First-principles data

According to rev-vdW-DF2//r²SCAN+rVV10, the reaction Ge-O-H* + TiCl4 → Ge-O-TiCl3* + HCl (next cycle's ligand exchange; following O-H* + GeCl4 → O-GeCl3* + HCl and then O-GeCl3* + H2O → O-GeCl2(OH)* + HCl and then O-GeCl2(OH)* + H2O → O-GeCl(OH)2* + HCl and then O-GeCl(OH)2* + H2O → O-Ge(OH)3* + HCl; the grafted Ge is bonded to one O of the surface) on (101)-oriented alpha-cristobalite SiO2 with a silanol number of 4.9 OH/nm2 (all single silanols) (1.63 nm² cell) (remark: not checked against measurements) has an energy of adsorption of the unreacted species (exothermic taken as negative) of -0.66 eV, a reaction energy from separated reactants to separated products of -0.19 eV, a reaction energy ΔE from non-interacting reactants to adsorbed products, desorption not included of -0.69 eV and a desorption energy of the gaseous byproduct of 0.51 eV.